| Formula | Symmetry | System | Functional | Poisson's ratio (Voigt–Reuss–Hill average) | v_L (polycrystal) [km s⁻¹] | S-wave velocity of the polycrystalline material [km s⁻¹] | Debye temperature derived from elastic moduli [K] |
|---|---|---|---|---|---|---|---|
| TiNbMoAl | #216 | lattice parameters set to TiNbMoRu values | DFT (r2SCAN) | 0.361 | 6.463 | 3.017 | 404.9 |